Calculated properties

Within r2SCAN meta-GGA, BeB2C2 in Pmmn is found to have a ρ of 2.33 g/cm^3 and a cohesive energy (E$_{coh}$) of 6.43 eV atom⁻¹. ZnCu$_3$O$_4$ in P4$_2$/mmc was studied in r2SCAN meta-GGA, where its ρ equals 6.02 g/cm^3, its energy above the convex hull of competing phases equals 38 meV atom⁻¹ and its cohesive energy (E$_{coh}$) equals 4.01 eV atom⁻¹. TaGa$_2$Se$_5$ in C2 was studied in r²SCAN+rVV10, where its ρ equals 6.11 g/cm^3, its energy above the convex hull of competing phases equals 60 meV atom⁻¹ and its cohesive energy (E$_{coh}$) equals 4.21 eV atom⁻¹. Ga$_5$Cu$_2$Ni$_4$Sc$_2$ in Pm-3 was studied in r2SCAN meta-GGA, where its volume per atom equals 14 Å^3/atom. Within the RPA on the spins' coupling (on r²SCAN+U's orbitals), vanadium(II) oxide in Pbcm is found to have a FM stabilisation energy in the random-phase approximation (RPA) of -482 meV per magnetic atom. Within r2SCAN meta-GGA, trititanium tetranitride in C2/m is found to have a magnetic moment per atom of 0.0 μB/atom. Cd3InCr8AsSe3S12 in Pm was studied in r2SCAN meta-GGA, where its largest atomic magnetic moment equals 2.85 Bohr magnetons, its magnetization equals 0.50 T and its E(lowest non-FM order) − E(FM) equals 11 meV per magnetic atom. Within diffusion Monte Carlo on cohesion (with LDA's fixed nodes, against r²SCAN), boron fluoride oxide in Pnma is found to have a DMC correction to E$_{coh}$ of -0.01 eV atom⁻¹.